DFT results

compound; space group; case; theory; result
Cd5HgSe5Te; Cm; neutral Se vacancy (site 3 of 5), 36-atom cell; HSE06; "calculated maximum bandgap in the neighbourhood of the Fermi energy 1.468 eV; calculated E_LUMO − E_HOMO 1.468 eV"
VS2N3Br2; No. 2; neutral S vacancy (Vac_S) (site 1 of 2), relative to the pure elements, supercell of 32 atoms; PET-OMat-S+D3(BJ) (machine-learned potential); formation energy E_f -0.01 eV
KNa2LaCl6; R3; neutral La-on-Na antisite (site 2 of 2), 30-atom cell, from the pure elements; MACE-MPA-0 (machine-learned potential); formation energy E_f 0.80 eV
ScTiCu4In2; No. 123; -; r2SCAN; average DOS within approximately ±0.4 eV of the Fermi level 0.329 states/eV per atom